Calculated properties

Compound & Method & Remark & Energy barrier for Te interstitial or interstitialcy migration along [001] [eV] \\
\hline
diffusion of Te along the fcc Rh Σ5 (310)[001] symmetric tilt GB & PBEsol & the same calculation in r2SCAN missed its lab check; may depend on the cell's width & 0.61 \\